Simulation summary

At the B3LYP-D4/C-PCM level, the third transition state in the aqueous cleavage of the Al-As bond of Al(OH)2(H2O)-AsH2 (a cluster model of AlAs) by H3PO4 (3 further explicit waters, etchant at 1 mol/L, a path on which the metal first binds the new group; at this point: H transfer) shows a Al-As distance (bond to the leaving group) of 2.498 Å and a magnitude of the imaginary frequency of 1166 cm-1.